Computed values

compound & symmetry & system & theory & remark & result \\
\hline
K$_{4}$IrO$_{4}$ & I4/m & - & MACE-MPA-0+D3(BJ) (machine-learned potential) & - & lowest ω$_{opt}$(Γ) (< 0 if imaginary) 107.5 cm^-1 \\
In2GaAlO6 & R3 & - & DFT-PBE & - & ρ$_{calc}$ 6.353 g/cm^3; avg. NN distance r$_{NN}$ 1.976 Å; a 5.265 Å; cell parameter along the c axis 13.80 Å; mean separation ⟨d⟩ between indium and its 6 closest neighbors 2.209 Å; mean separation ⟨d⟩ between gallium and its 6 closest neighbors 2.053 Å \\
Ti$_{3}$Sb & Pm$\bar{3}$n & Bi$_{Sb}$, 1 of 8 replaced & PET-MAD-S 1.6 (machine-learned potential) & - & substitution energy 0.88 eV \\
SnSi3O8 & C2/m & Ge substituting for Si (site 1 of 2), 1 in 9 & MACE-MPA-0 (machine-learned potential) & - & substitution energy 2.95 eV \\
CdO (cadmium(II) oxide) & - & (001)-cut slab, approx. thickness 7 Å, Cu instead of the outermost Cd & DFT-PBEsol & - & avg. NN distance r$_{NN}$ 2.121 Å; out-of-plane distance between the outermost atoms 4.353 Å; d$_{NN}$ between a substituted site and the rest of the film 2.066 Å \\
BaLi$_{2}$GeS$_{4}$ & I$\bar{4}$2m & (100) facet, 16.7 Å thick & r2SCAN+D3(BJ) & doubtful: it includes the strain energy of another functional's geometry & surface energy γ 0.63 J/m^2 \\
rock-salt zirconium monocarbide & Fm$\bar{3}$m & - & PW91 & - & density of states within about 0.4 eV of the Fermi energy 0.163 states/eV per atom \\
TaNbAsP & Imm2 & Sn substituting for As, 20% Sn & DFT-r2SCAN & - & density of states within about 0.4 eV of the Fermi energy 0.280 states/eV per atom \\